Within r2SCAN+rVV10, WVTe$_{4}$ in #8 is found to have a formation energy of -0.2 eV/atom.
BaCaMnO$_{4}$ in #107 was studied in PBEsol, where its formation energy equals -2.5 eV/atom.
NbB$_{4}$ in #71 was studied in PBEsol, where its formation energy equals -0.1 eV/atom.
Within MACE-MPA-0 (machine-learned potential), KAg$_{2}$AsO$_{4}$ in #23 is found to have a formation energy of -1.1 eV/atom.
Within PBEsol, Ni$_{7}$AgIn$_{4}$ in #44 is found to have a formation energy of 0.0 eV/atom.
Within PBEsol, Li3TeS3F in R3m is found to have a formation energy of -1.2 eV/atom.
FeNi$_{3}$ in #139 was studied in HSE06, where its formation energy equals -0.2 eV/atom.
Within PBE+U, Mn$_{2}$Co$_{2}$Nb$_{2}$O$_{9}$ in #1 is found to have a formation energy of -2.3 eV/atom.
Within LDA, Pb4Zr3O10 in I4/mmm (remark: doubtful: it includes the strain energy of another functional's geometry) is found to have a formation energy of -2.6 eV/atom.
Within LDA, RbMg$_{4}$Sb$_{3}$ in #123 is found to have a formation energy of -0.5 eV/atom.
W$_{2}$Au in #12 was studied in r2SCAN+rVV10, where its formation energy equals 0.4 eV/atom.
HgZn$_{6}$Te$_{7}$ in #160 was studied in MACE-MPA-0 (machine-learned potential), where its formation energy equals -0.4 eV/atom.